PBE run on molybdenum niobium vanadium silicide (MoNbVSi6) (P2) finished: Mo-site bond length averaged over the 10 nearest neighbours = 2.652 Å